Formula & Case & Theory & Remark & Difference in gas-referenced transition-state energy between the covered and clean surfaces (covered − clean) [eV] \\
\hline
CH3CH(CH3)OH* → CH3C(CH3)OH* + H* on acac-precovered Mo(110) (2.3 acac/nm²) & 1.75 nm² cell, acac: acetylacetonate & rev-vdW-DF2 & this method missed its lab check on clean surfaces' barriers; the layer has a lower arrangement that the search missed; the barrier may be too high, as the path starts above the reactants' lowest state; the clean surface's cell may differ in width & 0.75 \\
reaction Ru(cymene)(chd)* → Ru(chd)* + cymene* on Ru(0001) precovered with 5.0 O per nm² & 1.59 nm² cell, chd: 1,3-cyclohexadiene, cymene: p-cymene & optB88-vdW//rev-vdW-DF2 & the same calculation in rev-vdW-DF2 missed its lab check on clean surfaces' barriers; the clean surface's value is doubtful; DFT didn't follow the whole path & 0.24 \\